Computed values

At the r2SCAN+D3(BJ)-ATM level, Ag2ScLaF8 [I4/mmm] (remark: doubtful: the cell and its end members may not have kept one structure) shows an enthalpy of mixing ΔH_mix from the P4/mmm end members LaAgF4 and ScAgF4 of 13.91 meV per atom.